{"formula": "calciotantite (CaTa4O11)", "xc": "HSE06+D3", "electronic contribution to the dielectric constant": 4.37}
{"formula": "delafossite CuGaO2", "sg": "R-3m", "xc": "PBEsol, harmonic, on the crystal relaxed again in that", "highest zone-centre mode frequency (LO/TO splitting included) [cm⁻¹]": 736}